Simulation summary

Calculations on the Sr 3d core level of NZP-type SrZr4(PO4)6 (reference: strontium, in space group 225) with r²SCAN yield a binding energy relative to the valence band maximum of 132.33 eV, a ΔBE of -1.87 eV, a core-level shift in the initial-state approximation of -4.24 eV and a screening contribution to ΔE_B of 2.36 eV.